First-principles data

According to ωB97M-V//r2SCAN+rVV10, adsorbed C2H2 on alpha-quartz SiO2(0001), 9.7 geminal SiOH/nm² (coverage 0.70 per nm², intact) (remark: the same calculation in r2SCAN+rVV10 missed its lab check) has an adsorption energy, defined as E(adsorbate/surface) − E(surface) − E(free adsorbate) of -0.25 eV. According to RPBE-D3//r2SCAN+rVV10, AlCl3/α-Al2O3(0001), hydroxylated (terminal OH: 5.1 nm⁻², bridging OH: 5.1 nm⁻²) (coverage 0.73 per nm², intact) (remark: not checked against measurements; counts from the monomer, though the vapour can be largely dimers; a bond of the surface opens) has an adsorption energy, defined as E(adsorbate/surface) − E(surface) − E(free adsorbate) of -2.02 eV. According to r2SCAN+rVV10, EtSH adsorbed on fluorinated monoclinic HfO2(-111), with 18.3 F per nm² (coverage 0.76 per nm², intact) (remark: not checked against measurements; the surface is metastable, as it has a lower form; a bond of the surface opens) has an adsorption energy, defined as E(adsorbate/surface) − E(surface) − E(free adsorbate) of -0.95 eV. At the RPBE-D3//r2SCAN+rVV10 level, AlEt3 adsorbed on Si(100)-(2×1), with one OH and one H on each dimer, and every OH on the same side of the row (coverage 0.85 per nm², intact) (remark: not checked against measurements; counts from the monomer, though the vapour can be largely dimers) shows an adsorption energy, defined as E(adsorbate/surface) − E(surface) − E(free adsorbate) of -1.16 eV.